DFT results

formula & symmetry & case & method & remark & largest spin moment on one atom [μB] \\
\hline
Fe6AgP4 & P-6m2, hexagonal & - & PBE & - & 1.030 \\
Ni3MoF12 & I4/mmm, tetragonal & - & r2SCAN & - & 1.950 \\
nickel oxide (NiO) & - & two-dimensional structure, +1% biaxial strain in its plane & HSE06 & doubtful: the run may have ended in a false, metastable or unconverged electronic or spin state & 1.229 \\
Ag2MnGeSe4 & I-42m, tetragonal & on the lattice of Ag2MnGeTe4 & PBEsol & - & 4.220 \\